Simulation summary

- wurtzite AlP [P63mc], neutral P-on-Al antisite, 48-atom cell, P-rich: PBEsol defect formation energy 1.65 eV
- eta2-AlCu(0 1 0), slab thickness = 8.0 Å: r2SCAN density of states within about 0.2 eV of the Fermi level 0.329 states/eV per atom
- HfW3Al2C2 [P3m1], Hg substitutional on Al (Hg_Al) (next to 6 Al and 6 W), on 1 of 8 sublattice sites: PBE density of states within about 0.4 eV of the Fermi level 0.429 states/eV per atom
- Zr2AlAsTe2 [P-4m2], Pb substitutional on Al (Pb_Al), on 1 of 4 sublattice sites: PBEsol density of states within about 0.4 eV of the Fermi level 0.299 states/eV per atom